Ga3Sc2AlP3N3 (No. 8); DFT-PBEsol; enthalpy of mixing ΔH_mix from the P31m end members Ga3Sc2AlN6 and Ga3Sc2AlP6: -38.72 meV atom⁻¹; directional harmonic mean hole mass ⟨1/mh*⟩⁻¹: 0.452 mₑ